First-principles data

RPBE on rescaled r²SCAN geometries gives an excess oxygen atom in a-W50Si20N30 (averaged over supercells, no ZPE correction) (remark: not checked against measurements; a learned potential made the glass) a solution energy at the most stable site (per atom, from triplet O2 gas) of -2.62 eV. PBEsol on rescaled r²SCAN geometries predicts that an excess bromine atom in a-Ti42Si8N50 (in one cell, at the most stable site, with nearby atoms Ti 2.49, Ti 2.55, Ti 2.71, Ti 2.72, Si 2.75, N 2.78 Å away, without zero-point energy) (remark: not checked against measurements; the glass itself settled at a site, which makes this unsure; a most stable site has a host atom moved to another place, and a lower one may have been missed; a learned potential made the glass) has a solution energy at the most stable site (per atom, from Br2 gas) of -1.25 eV. RPBE on rescaled r²SCAN geometries gives an excess chlorine atom in a-Ir45Ta55 (one model cell, minimum-energy site, neighbouring Ta atoms at 2.41, 2.43, 2.44, 2.55 and 2.67 Å, no ZPE) (remark: not checked against measurements; a site's energy may be too low, if the glass itself settled; a most stable site has a host atom moved to another place, and a lower one may have been missed; a learned potential made the glass) a solution energy at the most stable site (per atom, from Cl2 gas) of 1.24 eV. PBEsol on rescaled r²SCAN geometries predicts that an extra H atom in amorphous W36Si14N50 (in one cell, at the most stable site, with nearby atoms W 1.86, W 1.91, N 2.45 Å away, without zero-point energy) (remark: not checked against measurements; a site's energy may be too low, if the glass itself settled; a learned potential made the glass) has a solution energy at the most stable site (per atom, from H2 gas) of -0.98 eV. RPBE on rescaled r²SCAN geometries gives an excess fluorine atom in a-Ru70Ta30 (in one cell, at the most stable site, with nearby atoms Ta 2.16, Ta 2.20, Ta 2.24, Ru 2.29 Å away, without zero-point energy) (remark: not checked against measurements; the glass itself settled at a site, which makes this unsure; a most stable site has a host atom moved to another place, and a lower one may have been missed; a learned potential made the glass) a solution energy at the most stable site (per atom, from F2 gas) of -1.01 eV. PBEsol on rescaled r²SCAN geometries gives an excess oxygen atom in a-W36Si14N50 (in one cell, at the most stable site, with nearby atoms Si 1.67, W 2.20, W 2.51, W 2.58 Å away, without zero-point energy) (remark: not checked against measurements; a learned potential made the glass) a solution energy at the most stable site (per atom, from triplet O2 gas) of -4.07 eV. DFT (r2SCAN) predicts that an excess fluorine atom in a-Hf41Si11N48 (averaged over supercells, no ZPE correction) (remark: not checked against measurements; a most stable site has a host atom moved to another place, and a lower one may have been missed; a learned potential made the glass) has a solution energy at the most stable site (per atom, from F2 gas) of -5.42 eV. PBEsol on rescaled r²SCAN geometries predicts that an extra S atom in amorphous Ti35Si22N43 (in one cell, at the most stable site, with nearby atoms Ti 2.44, Ti 2.48, Ti 2.51, Ti 2.56, N 2.72, Ti 2.77 Å away, without zero-point energy) (remark: not checked against measurements; the glass itself settled at a site, which makes this unsure; a most stable site has a host atom moved to another place, and a lower one may have been missed; a learned potential made the glass) has a solution energy at the most stable site (per atom, from triplet S2 gas) of -2.24 eV. PBEsol on rescaled r²SCAN geometries predicts that an extra O atom in amorphous W64B20N16 (in one cell, at the most stable site, with nearby atoms W 2.17, W 2.19, W 2.19, W 2.21, N 2.46 Å away, without zero-point energy) (remark: not checked against measurements; a learned potential made the glass) has a solution energy at the most stable site (per atom, from triplet O2 gas) of -2.85 eV. RPBE on rescaled r²SCAN geometries gives an extra C atom in amorphous Ta75Si25 (in one cell, at the most stable site, with nearby atoms Ta 2.11, Ta 2.12, Ta 2.19, Ta 2.21, Ta 2.29, Ta 2.31 Å away, without zero-point energy) (remark: not checked against measurements; a learned potential made the glass) a solution energy at the most stable site (per atom, from diamond) of -1.49 eV. RPBE on rescaled r²SCAN geometries predicts that an excess sulfur atom in a-Ti35Al15N50 (before zero-point correction, for one supercell, atom in its lowest-energy position 2.32 Å, 2.43 Å, 2.52 Å and 2.55 Å from four nearby Ti atoms) (remark: not checked against measurements; the glass itself settled at a site, which makes this unsure; a site's energy may be too low, if the glass itself settled; a most stable site has a host atom moved to another place, and a lower one may have been missed; a learned potential made the glass) has a solution energy at the most stable site (per atom, from triplet S2 gas) of -2.46 eV. PBEsol on rescaled r²SCAN geometries predicts that an extra O atom in amorphous TaC (in one cell, at the most stable site, with nearby atoms Ta 2.02, Ta 2.02, Ta 2.06 Å away, without zero-point energy) (remark: not checked against measurements; a site's energy may be too low, if the glass itself settled; a most stable site has a host atom moved to another place, and a lower one may have been missed; a learned potential made the glass) has a solution energy at the most stable site (per atom, from triplet O2 gas) of -3.94 eV. PBEsol on rescaled r²SCAN geometries predicts that an excess fluorine atom in a-W64B20N16 (not ZPE-corrected, lowest-energy site of one cell, surrounding W atoms at 2.10, 2.38 and 2.39 Å) (remark: not checked against measurements; a cell of the glass isn't fully settled; a most stable site has a host atom moved to another place, and a lower one may have been missed; a learned potential made the glass) has a solution energy at the most stable site (per atom, from F2 gas) of -1.89 eV. PBEsol on rescaled r²SCAN geometries gives an excess carbon atom in a-Ta2N (one cell, ground-state site, nearest neighbors Ta at 2.15, 2.16, 2.18, 2.22, 2.25 and 2.30 Å, without ZPE correction) (remark: not checked against measurements; a most stable site has a host atom moved to another place, and a lower one may have been missed; a learned potential made the glass) a solution energy at the most stable site (per atom, from diamond) of -1.74 eV. DFT (r2SCAN) predicts that an excess chlorine atom in a-Ta4N (one model cell, minimum-energy site, neighbouring Ta atoms at 2.43, 2.46, 2.68, 2.76 and 2.78 Å, no ZPE) (remark: not checked against measurements; a most stable site has a host atom moved to another place, and a lower one may have been missed; a learned potential made the glass) has a solution energy at the most stable site (per atom, from Cl2 gas) of -0.51 eV. RPBE on rescaled r²SCAN geometries gives an excess helium atom in a-Ta36Si14N50 (in one cell, at the most stable site, with nearby atoms N 2.28, N 2.34, N 2.46, Ta 2.74, Ta 3.01, Ta 3.28, Ta 3.39 Å away, without zero-point energy) (remark: not checked against measurements; a learned potential made the glass) a solution energy at the most stable site (per atom, from He gas) of 0.80 eV.